At the PBEsol level, CaPd2Zn3 (P6/mmm, No. 191) shows a resistivity at 300 K of 10 μΩ cm.